Computed values

## Ti4AuIn3 [P4/mmm]
r²SCAN results
B: 107 GPa

## MgPdCu2 [P4/mmm]
r²SCAN results
imaginary part of the dielectric constant due to interband transitions at 3 eV: 8.1
imaginary part of the dielectric constant due to interband transitions at 5 eV: 5.9

## Nb2K3S11 [C2/c]
r2SCAN+rVV10 results
energy separation between the two highest valence bands: 0.00 eV

## LaIn5 [Immm]
r²SCAN results
shear elastic modulus: 22.8 GPa
E: 59.5 GPa
ν: 0.31
density ρ: 7.38 g cm⁻³
B: 50.8 GPa
A^U: 0.53

## CdMg2IO6 [R3]
r2SCAN shifted to the HSE06 gap results
ordinary-ray index of refraction at a wavelength of 589 nm: 2.14
refractive index for 589 nm light polarised parallel to the c-axis: 1.79

## Cr2ZnTe4 [Fd-3m]
r2SCAN+rVV10 results
Drude plasma energy ħΩ_p: 0.28 eV
rms band velocity at the Fermi level: 2.24 ×10⁵ m/s
degree of transport spin polarisation: -48 %

## Ti4PaLi3O12 [Im-3]
r²SCAN results
m_e*: 1.00 m₀

## RhRuNiCr [Pmmm], 99Ru Mössbauer effect
r²SCAN results
Ru Mössbauer isomer shift with respect to ruthenium metal: 0.00 mm/s
ruthenium nuclear quadrupole coupling e²Qq: -0.25 mm/s
electric field gradient V_zz at Ru: -3.26 ×10²¹ V/m²
EFG asymmetry (Ru): 0.97

## IrRhCaGe2 [I-4m2]
r²SCAN results
electric field gradient V_zz at Ge: 4.21 ×10²¹ V/m²
EFG asymmetry (Ge): 0.47
Ge NQCC (absolute value): 19.9 MHz
highest-frequency Ge NQR line: 3.26 MHz

## C12H16N3O2 [C2/c]
r2SCAN+rVV10 results
convex hull distance ΔE_hull: 279 meV per atom
E_coh per atom: 4.63 eV atom⁻¹
density ρ: 1.39 g cm⁻³

## Pt3PdSe8 [R-3m]
r2SCAN+rVV10 results
onset of interband transitions: 0.37 eV
solar absorptance of an opaque sample: 53 %
light transmittance τ_v of a 10 nm layer: 22 %
hyperbolic spectral bandwidth Δ(ħω): 0.00 eV
mean imaginary part of the interband dielectric function from 800 to 2500 nm: 7.8

## Ir4Zr3Li [I4/mmm]
r²SCAN results
mean net atomic charge of Li from Bader analysis: 0.86 e
mean net atomic charge of Zr from Bader analysis: 1.76 e
mean net atomic charge of Ir from Bader analysis: -1.53 e